First-principles data

crystal & system & functional & remark & result \\
\hline
underdense amorphous InGaZnO$_{4}$ of density 4.75 g/cm³ & Zn atom (bonded to 4 O; 4.00 Å from the defect) at an O vacancy holding one H (charge -1; as H on metal; the missing O was bonded to 2 In and 1 Ga; nearest metals Ga at 1.9 Å, In at 2.0 Å, In at 3.1 Å, Zn at 3.1 Å and In at 3.8 Å) & r2SCAN meta-GGA & not checked against measurements; a learned potential made the glass; it may ionize in a larger cell; metals trap two of the electrons, and in HSE06 such forms are almost never as stable as charge +1; without the cell's charged background, about 0.2 eV higher per unit of positive charge; with the core hole its sign may differ & initial-state Zn 1s core-level shift (CLS) from the mean Zn binding energy in the defect-free film -0.66 eV; defect-induced initial-state shift in the Zn 1s binding energy of the same atom -0.69 eV \\
one additional Mo atom in an amorphous borosilicate network with four B atoms per 15 Si atoms & charge state q = 0, arithmetic mean over cells & r2SCAN meta-GGA & not checked against measurements; the glass is a bond-switching model & activation barrier for moving 10 Å from the ground-state site 1.83 eV \\
Pca2₁ ZrO$_{2}$ with 6.25% Sb on cation sites, compensated by vacancies on 1.56% of O sites & cell relaxed to zero stress, single Zr$_{30}$Sb$_{2}$O$_{63}$ SQS, all units switched together through Pbcm, oxygen penetrating the cation planes & DFT (PBEsol) & not checked against measurements & ferroelectric switching barrier 132.2 meV per formula unit; reaction energy of polarization switching, E$_{final}$ − E$_{initial}$, without dopant rearrangement -0.1 meV per formula unit; spontaneous polarization P$_{s}$ (half the switched charge along c) 68.0 μC cm⁻² \\
gas-phase ion-pair formation e⁻ + disilazane → NSi2H6⁺ (rearranged) + H⁻ + e⁻ & - & B2GP-PLYP-D3(BJ)//ωB97X-D3(BJ) & not checked against measurements & 0 K thermochemical limit for the reaction 9.81 eV \\